First-principles data

| Compound | Method | Remark | Energy change on moving the defect from bulk TiN to the boundary (negative if energetically favourable) [eV] |
|---|---|---|---|
| diffusion of the pair of substitutional C and a vacancy on N sites along the Σ13 (510)[001] symmetric tilt grain boundary in rock-salt TiN | RPBE | not checked against measurements | -0.12 |